We ran r²SCAN+rVV10 on CaBi(PO4)Cl2 [P-1] and found that its ΔEf is -2.4 eV atom⁻¹.